Calculated properties

With PBEsol, we obtain for Ge7 Si1 (C2/m, monoclinic) a minimum pair distance r_min (H atoms omitted) of 2.403 Å.
Calculations on Ge1 Si3 (P2/m, monoclinic) with PBEsol yield a minimum pair distance r_min (H atoms omitted) of 2.328 Å.
Calculations on Ge3 Si2 Sn1 (Cm, monoclinic) with PBEsol yield a minimum pair distance r_min (H atoms omitted) of 2.349 Å.
With PBE, we obtain for Si (C2/m, monoclinic) a minimum pair distance r_min (H atoms omitted) of 2.327 Å.